Simulation summary

HSE gives N at the O position next to Ta at the Hf position (NO–TaHf) in monoclinic HfO2 (charge -1, spin 1/2, on the O site with 4 Hf at a mean 2.20 Å, about C1 symmetry, nucleus: Ta with 6 O at 2.05 to 2.24 Å and 1 N at 2.12 Å, part of the defect and with the most spin) (remark: transition-metal guests' couplings missed their lab check; the orbital term is left out, and may be large; the isotropic part lacks core polarization; in a test radical the isotropic part was over 25% off the all-electron value) an axial component b of the ¹⁸¹Ta hyperfine tensor (A∥ = A_iso + 2b) of -66.6 MHz.